DFT results

Task: estimate the DFT (r2SCAN) result for Co4FeZn (space group Cmmm, no. 65).
Answer: average volume per atom 11.4 Å3/atom